First-principles data

Mo(C6H6)2* → Mo(cyclo[CCHCHCHCHCH])(C6H6)* + H* on Mo(321) with 6.6 CO per nm² already adsorbed, 1.67 nm² cell; harmonic transition-state theory on optB88-vdW//rev-vdW-DF2 (remark: the same calculation in rev-vdW-DF2 missed its lab check on clean surfaces' barriers; a bond is so stretched that an adsorbate may be little more than its pieces; may be too fast, as any rise to the separated fragments isn't counted); log10 of the forward rate constant in s⁻¹ at 200 °C 5.6; log10 of the forward rate constant in s⁻¹ at 300 °C 7.0; log10 of the forward rate constant in s⁻¹ at 400 °C 8.0
reaction Ir(MeCp)(cod)* + O* → Ir(cyclo[CH2CH2CHCHCH2CHCHCH])(MeCp)* + OH* on Ir(100), cod: 1,5-cyclooctadiene; harmonic transition-state theory on r²SCAN+rVV10//rev-vdW-DF2 (remark: the same calculation in rev-vdW-DF2 missed its lab check on barriers); log10(k_f/s⁻¹) at 200 °C, per site at unit coverages 3.3; log10(k_f/s⁻¹) at 300 °C, per site at unit coverages 5.0; log10(k_f/s⁻¹) at 400 °C, per site at unit coverages 6.1
Langmuir–Hinshelwood step H2O* + F* → HF* + OH* on the (0001) surface of Ru precovered with 11.8 F per nm², 1.02 nm² cell; harmonic transition-state theory on optB88-vdW//rev-vdW-DF2 (remark: the same calculation in rev-vdW-DF2 missed its lab check on clean surfaces' barriers); log10(k_f/s⁻¹) at 200 °C, per site at unit coverages 2.4; log10(k_f/s⁻¹) at 300 °C, per site at unit coverages 4.2; log10(k_f/s⁻¹) at 400 °C, per site at unit coverages 5.5
CH3CH2CH2CH2_ads → CH3CH2CH2CH_ads + H_ads on aluminum-terminated Ni2Al3(10-11); harmonic transition-state theory on rev-vdW-DF2 (remark: this method missed its lab check on barriers); log10 of the forward rate constant in s⁻¹ at 200 °C -0.5; log10 of the forward rate constant in s⁻¹ at 300 °C 1.8; log10 of the forward rate constant in s⁻¹ at 400 °C 3.5; lg(k_rev/s⁻¹) at 300 °C, site-normalised, unit coverages 0.8
Al(CH3CH(CH2)CH3)(ads) + H(ads) → Al(ads) + CH3CH(CH3)CH3(ads) on NiAl(100) (Al termination); harmonic transition-state theory on optB88-vdW//rev-vdW-DF2 (remark: the same calculation in rev-vdW-DF2 missed its lab check on barriers); log10(k_f/s⁻¹) at 200 °C, per site at unit coverages -7.9; log10(k_f/s⁻¹) at 300 °C, per site at unit coverages -4.3; log10(k_f/s⁻¹) at 400 °C, per site at unit coverages -1.7; lg(k_rev/s⁻¹) at 300 °C, site-normalised, unit coverages -1.2
dissociation step *CCHCCCHCHCC → *CHCCCHCHCC + *C on the (100) facet of Rh; harmonic transition-state theory on rev-vdW-DF2 (remark: this method missed its lab check on barriers; close to its periodic image, so may depend on the cell's size); log10 of the forward rate constant in s⁻¹ at 200 °C 2.4; log10 of the forward rate constant in s⁻¹ at 300 °C 4.2; log10 of the forward rate constant in s⁻¹ at 400 °C 5.4; lg(k_rev/s⁻¹) at 300 °C, site-normalised, unit coverages -1.1
Si3H8(ads) → SiH3SiHSiH3(ads) + H(ads) on acac-precovered (1.9 nm⁻²) Ni/Si-terminated NiSi(111), 1.54 nm² cell, acac: acetylacetonate; harmonic transition-state theory on RPBE//rev-vdW-DF2 (remark: an adsorbed state may be short-lived; the reactant is unbound in this method, so this means little); log10 of the forward rate constant in s⁻¹ at 200 °C 8.5; log10 of the forward rate constant in s⁻¹ at 300 °C 9.2; log10 of the forward rate constant in s⁻¹ at 400 °C 9.7
SiF2N(CH3)2* dissociation to SiFN(CH3)2* and F* on C54-phase TiSi2(131) with mixed Si/Ti termination (indexed with a < b < c); harmonic transition-state theory on optB88-vdW//rev-vdW-DF2 (remark: the same calculation in rev-vdW-DF2 missed its lab check on barriers); log10 of the forward rate constant in s⁻¹ at 200 °C 12.3; log10 of the forward rate constant in s⁻¹ at 300 °C 12.4; log10 of the forward rate constant in s⁻¹ at 400 °C 12.5; lg(k_rev/s⁻¹) at 300 °C, site-normalised, unit coverages 7.9
the reaction CHCCC* → CCCC* + H* on Al/Ru-terminated RuAl(110); harmonic transition-state theory on r²SCAN+rVV10//rev-vdW-DF2 (remark: the same calculation in rev-vdW-DF2 missed its lab check on barriers; the slab's lower magnetic state isn't used); log10 of the forward rate constant in s⁻¹ at 200 °C 7.5; log10 of the forward rate constant in s⁻¹ at 300 °C 8.5; log10 of the forward rate constant in s⁻¹ at 400 °C 9.3; lg(k_rev/s⁻¹) at 300 °C, site-normalised, unit coverages 6.3
reaction AlH(iPr-amd)* → Al(iPr-amd)* + H* on Al/Cu-terminated θ-CuAl2(101), iPr-amd: N,N'-diisopropylacetamidinate; harmonic transition-state theory on RPBE//rev-vdW-DF2; log10 of the forward rate constant in s⁻¹ at 200 °C 9.1; log10 of the forward rate constant in s⁻¹ at 300 °C 9.8; log10 of the forward rate constant in s⁻¹ at 400 °C 10.3; lg(k_rev/s⁻¹) at 300 °C, site-normalised, unit coverages 9.9
surface reaction SiH3Cl_ad → SiH3_ad + Cl_ad on Si-terminated WSi2(112) (tetragonal phase) in the presence of 6.4 coadsorbed Br per nm², 1.24 nm² cell; harmonic transition-state theory on rev-vdW-DF2 (remark: this method missed its lab check on clean surfaces' barriers; the surface itself rearranges; the layer has a lower arrangement that the search missed; the layer rearranges into a higher form than its reference, and a lower one may exist); log10 of the forward rate constant in s⁻¹ at 200 °C -6.3; log10 of the forward rate constant in s⁻¹ at 300 °C -3.2; log10 of the forward rate constant in s⁻¹ at 400 °C -1.0